According to strained cells' levels (r2SCAN, without spin-orbit coupling), ZnBe4S5 (Cmc21) (temperature: 300, bands: hse06, carriers: holes, doping: 19) has a deformation potential constant for holes of 2.3 eV.
According to DFT (r2SCAN), trigonal MgBe2N2 (P-3m1) (temperature: 300, carriers: holes, doping: 19) has a deformation potential constant for holes of 2.8 eV, a high-frequency dielectric constant used as input to AMSET of 4.4, a static dielectric constant used in AMSET of 11.6, a ħω_po of 94 meV and a longitudinal elastic modulus (AMSET input) of 441 GPa.
At the strained cells' levels (r2SCAN, without spin-orbit coupling) level, rhombohedral Li2Ca2Se3 (R-3m) (temperature: 300, bands: hse06, carriers: holes, doping: 19) shows a deformation potential constant for holes of 2.4 eV.
According to DFT (r2SCAN), trigonal Sc2O2S (scandium oxysulfide) (P-3m1) (temperature: 300, carriers: holes, doping: 19) has a deformation potential constant for holes of 4.6 eV, a high-frequency dielectric constant used as input to AMSET of 5.8, a static dielectric constant used in AMSET of 17.9, a ħω_po of 65 meV and a longitudinal elastic modulus (AMSET input) of 256 GPa.
According to strained cells' levels (r2SCAN, without spin-orbit coupling), γ-palladium dichloride (P2_1/c) (temperature: 300, bands: hse06, carriers: holes, doping: 19) has a deformation potential constant for holes of 1.1 eV.
At the DFT (r2SCAN) level, orthorhombic BeIBr (Pmm2) (temperature: 300, carriers: holes, doping: 19) shows a deformation potential constant for holes of 3.5 eV and a high-frequency dielectric constant used as input to AMSET of 3.7.
At the strained cells' levels (r2SCAN, without spin-orbit coupling) level, rhombohedral MgAl2Se4 (R-3m) shows a deformation potential constant for holes of 2.2 eV.
According to strained cells' levels (r2SCAN, without spin-orbit coupling), Ac2O2Te (I4/mmm) (temperature: 300, bands: hse06, carriers: holes, doping: 19) has a deformation potential constant for holes of 4.9 eV.